HSE06-D3(BJ) on r2SCAN+rVV10 geometries run on 180°-twisted PtSe2 bilayer with AbC AcB stacking, in-plane lattice strained +2% along both axes, site letters run upward, cations lowercase and anions uppercase (remark: not checked against measurements) finished: potential step (top vacuum minus bottom vacuum) = 89.9 mV
HSE06-D3(BJ) on r2SCAN+rVV10 geometries run on α-In2Se3/α-In2Se3 bilayer (top layer fourfold side down, bottom layer fourfold side up, stacking AcBbA BcCaB), compressed along the stacking direction at 2 GPa, stacking written bottom first, anions in caps (remark: not checked against measurements; a layer's own planes slip at some shifts, so it may keep its form only by symmetry) finished: potential step (top vacuum minus bottom vacuum) = -0.5 mV
HSE06-D3(BJ) on r2SCAN+rVV10 geometries run on a parallel bilayer of CdI2-type ZnCl2 on H-MoTe2 in AbA BcA stacking, sites lettered from the bottom, anions in capitals, strained to a common lattice (remark: not checked against measurements) finished: potential step (top vacuum minus bottom vacuum) = 117.9 mV
HSE06-D3(BJ) on r2SCAN+rVV10 geometries run on α-In2Se3-like In2S3 homobilayer in AcBbA BcCaB registry (bottom layer tetrahedral side up, top layer tetrahedral side down), site letters run upward through the stack, cations lowercase and anions uppercase (remark: not checked against measurements; a layer's own planes slip at some shifts, so it may keep its form only by symmetry) finished: potential step (top vacuum minus bottom vacuum) = 22.3 mV
rev-vdW-DF2 run on monolayer H-WSTe (Te-W-S from bottom to top) on monolayer WSe2 with AbA BaB stacking, sites labeled bottom to top, uppercase for anions and lowercase for cations, strained to the same lattice parameter (remark: not checked against measurements) finished: potential step (top vacuum minus bottom vacuum) = -1300.0 mV, rigid-layer shear (C) mode frequency = 17.3 cm-1, wavenumber of the rigid-layer breathing mode = 26.7 cm-1
rev-vdW-DF2 run on monolayer SnS2 on monolayer GaSe in antiparallel AbbA BaC stacking, sites labeled bottom to top, uppercase for anions and lowercase for cations, strained to the same lattice parameter (remark: not checked against measurements) finished: potential step (top vacuum minus bottom vacuum) = -142.4 mV, rigid-layer shear (C) mode frequency = 16.0 cm-1, wavenumber of the rigid-layer breathing mode = 29.8 cm-1
HSE06-D3(BJ) on r2SCAN+rVV10 geometries run on 180°-twisted ZrSe2 bilayer with AbC AcB stacking, compressed along the stacking direction at 2 GPa, stacking written bottom first, anions in caps (remark: not checked against measurements) finished: potential step (top vacuum minus bottom vacuum) = 69.2 mV
HSE06-D3(BJ) on r2SCAN+rVV10 geometries run on vdW bilayer with a MoSe2 lower layer and a WSSe upper layer (inner S, central W, outer Se) stacked AbA CaC, sites labeled bottom to top, uppercase for anions and lowercase for cations, strained to the same lattice parameter (remark: not checked against measurements) finished: potential step (top vacuum minus bottom vacuum) = 762.0 mV
HSE06-D3(BJ) on r2SCAN+rVV10 geometries run on a parallel bilayer of WS2 in AbA BcB stacking, under a vertical pressure of 1 GPa, sites lettered from the bottom, anions in capitals (remark: not checked against measurements) finished: potential step (top vacuum minus bottom vacuum) = -62.4 mV
rev-vdW-DF2 run on an antiparallel bilayer of PtSe2 on HfS2 in AbC AcB stacking, sites lettered from the bottom, anions in capitals, strained to a common lattice (remark: not checked against measurements) finished: potential step (top vacuum minus bottom vacuum) = -25.3 mV, rigid-layer shear (C) mode frequency = 14.4 cm-1, wavenumber of the rigid-layer breathing mode = 29.0 cm-1
HSE06-D3(BJ) on r2SCAN+rVV10 geometries run on an antiparallel bilayer of HfS2 on H-MoTe2 midway between AbA BaC and AbA CbA stacking, sites lettered from the bottom, anions in capitals, strained to a common lattice (remark: not checked against measurements) finished: potential step (top vacuum minus bottom vacuum) = -72.9 mV
rev-vdW-DF2 run on 180°-twisted SnS2 bilayer with AbC AcB stacking, in-plane lattice strained +4% along both axes, site letters run upward, cations lowercase and anions uppercase (remark: not checked against measurements) finished: potential step (top vacuum minus bottom vacuum) = 35.5 mV, rigid-layer shear (C) mode frequency = 23.1 cm-1, wavenumber of the rigid-layer breathing mode = 33.5 cm-1, V_top − V_bottom (mean electrostatic potential at each layer's atoms) = 35.5 mV
HSE06-D3(BJ) on r2SCAN+rVV10 geometries run on 180°-twisted HfSe2 bilayer with AbC AcB stacking, compressed along the stacking direction at 1 GPa, stacking written bottom first, anions in caps (remark: not checked against measurements) finished: potential step (top vacuum minus bottom vacuum) = 61.3 mV
rev-vdW-DF2 run on bilayer of WSSe (S-W-Se from the bottom) on WSe2 in AbA AcA stacking, sites labeled bottom to top, uppercase for anions and lowercase for cations, strained to the same lattice parameter (remark: not checked against measurements) finished: potential step (top vacuum minus bottom vacuum) = 664.8 mV
rev-vdW-DF2 run on an antiparallel bilayer of PtSe2 on ZrS2 midway between AbC AcB and AbC BaC stacking, sites lettered from the bottom, anions in capitals, strained to a common lattice (remark: not checked against measurements) finished: potential step (top vacuum minus bottom vacuum) = 29.3 mV
HSE06-D3(BJ) on r2SCAN+rVV10 geometries run on bilayer of WSSe (Se-W-S from the bottom) on MoSSe (S-Mo-Se from the bottom) in AbA BcB stacking, sites labeled bottom to top, uppercase for anions and lowercase for cations, strained to the same lattice parameter (remark: not checked against measurements) finished: potential step (top vacuum minus bottom vacuum) = 26.5 mV
optB86b-vdW run on bilayer of MoSSe (S-Mo-Se from the bottom) on MoSe2 midway between AbA BcB and AbA CaC stacking, sites labeled bottom to top, uppercase for anions and lowercase for cations, strained to the same lattice parameter (remark: not checked against measurements) finished: potential step (top vacuum minus bottom vacuum) = 634.8 mV
HSE06-D3(BJ) on r2SCAN+rVV10 geometries run on an antiparallel bilayer of boron phosphide on MoS2 in AbA Cb stacking, sites lettered from the bottom, anions in capitals, strained to a common lattice (remark: not checked against measurements) finished: potential step (top vacuum minus bottom vacuum) = 227.5 mV
HSE06-D3(BJ) on r2SCAN+rVV10 geometries run on a bilayer of α-In2Se3-type Ga2S3 (fourfold side down) in AbBcA BcCaB stacking, sites lettered from the bottom, anions in capitals (remark: not checked against measurements) finished: potential step (top vacuum minus bottom vacuum) = -3302.7 mV
optB86b-vdW run on antiparallel bilayer of PtSe2 on HfSe2 in AbC CbA stacking, sites labeled bottom to top, uppercase for anions and lowercase for cations, strained to the same lattice parameter (remark: not checked against measurements) finished: potential step (top vacuum minus bottom vacuum) = 126.5 mV
optB86b-vdW run on 180°-twisted SnSe2 bilayer with AbC AcB stacking, compressed along the stacking direction at 1 GPa, stacking written bottom first, anions in caps (remark: not checked against measurements) finished: potential step (top vacuum minus bottom vacuum) = 37.4 mV, rigid-layer shear (C) mode frequency = 22.2 cm-1, wavenumber of the rigid-layer breathing mode = 33.6 cm-1, V_top − V_bottom (mean electrostatic potential at each layer's atoms) = 42.9 mV
HSE06-D3(BJ) on r2SCAN+rVV10 geometries run on bilayer of GaSe-type Ga2SSe (Se-Ga-Ga-S from the bottom) on H-MoTe2 midway between AbA BccB and AbA CaaC stacking, sites labeled bottom to top, uppercase for anions and lowercase for cations, strained to the same lattice parameter (remark: not checked against measurements) finished: potential step (top vacuum minus bottom vacuum) = -170.4 mV
optB86b-vdW run on bilayer van der Waals heterostructure of HfSe2 on ZrSe2 with parallel AbC BcA stacking, sites labeled bottom to top, uppercase for anions and lowercase for cations, strained to the same lattice parameter (remark: not checked against measurements) finished: potential step (top vacuum minus bottom vacuum) = 24.8 mV, rigid-layer shear (C) mode frequency = 9.0 cm-1, wavenumber of the rigid-layer breathing mode = 28.6 cm-1
HSE06-D3(BJ) on r2SCAN+rVV10 geometries run on monolayer of SnSe2 stacked on an identically oriented ZrSe2 monolayer in the AbC AbC arrangement, sites labeled bottom to top, uppercase for anions and lowercase for cations, strained to the same lattice parameter (remark: not checked against measurements) finished: potential step (top vacuum minus bottom vacuum) = -18.2 mV
HSE06-D3(BJ) on r2SCAN+rVV10 geometries run on 4-layer stack of BN in Ab Bc Cb Ac stacking, site letters run upward through the stack, cations lowercase and anions uppercase (remark: not checked against measurements) finished: potential step (top vacuum minus bottom vacuum) = 0.0 mV, out-of-plane 2D polarisation (positive upwards) = 0.000 pC/m
HSE06-D3(BJ) on r2SCAN+rVV10 geometries run on a parallel bilayer of MoSe2 in AbA BcB stacking, at +1% biaxial strain, sites lettered from the bottom, anions in capitals (remark: not checked against measurements) finished: potential step (top vacuum minus bottom vacuum) = -49.5 mV
r2SCAN+rVV10 run on a parallel bilayer of GaS in AbbA BccB stacking, sites lettered from the bottom, anions in capitals (remark: not checked against measurements) finished: potential step (top vacuum minus bottom vacuum) = -10.2 mV, V_top − V_bottom (mean electrostatic potential at each layer's atoms) = -10.6 mV, net number of electrons transferred per unit area from the lower layer to the upper layer = 0.52 ×10¹² cm⁻²
HSE06-D3(BJ) on r2SCAN+rVV10 geometries run on parallel bilayer of CdI2-type PbCl2 on InSe in AbbA AbC stacking, sites labeled bottom to top, uppercase for anions and lowercase for cations, strained to the same lattice parameter (remark: not checked against measurements) finished: potential step (top vacuum minus bottom vacuum) = 27.5 mV
HSE06-D3(BJ) on r2SCAN+rVV10 geometries run on pair of parallel-oriented MoSi2N4 septuple layers stacked AbBcBbA BcCaCcB from bottom to top, site letters run upward through the stack, cations lowercase and anions uppercase (remark: not checked against measurements) finished: potential step (top vacuum minus bottom vacuum) = 125.6 mV
HSE06-D3(BJ) on r2SCAN+rVV10 geometries run on antiparallel bilayer of GaS on H-MoTe2 midway between AbA BaaB and AbA CbbC stacking, sites labeled bottom to top, uppercase for anions and lowercase for cations, strained to the same lattice parameter (remark: not checked against measurements) finished: potential step (top vacuum minus bottom vacuum) = 35.4 mV
HSE06-D3(BJ) on r2SCAN+rVV10 geometries run on polar AbA BcB configuration of parallel bilayer MoS2, in-plane lattice strained +2% along both axes, site letters run upward, cations lowercase and anions uppercase (remark: not checked against measurements) finished: potential step (top vacuum minus bottom vacuum) = -55.5 mV
HSE06-D3(BJ) on r2SCAN+rVV10 geometries run on WSe2/MoSe2/WSe2 trilayer with AbA BcB CaC stacking (bottom to top), sites labeled bottom to top, uppercase for anions and lowercase for cations, strained to the same lattice parameter (remark: not checked against measurements) finished: potential step (top vacuum minus bottom vacuum) = -91.4 mV, out-of-plane 2D polarisation (positive upwards) = -0.809 pC/m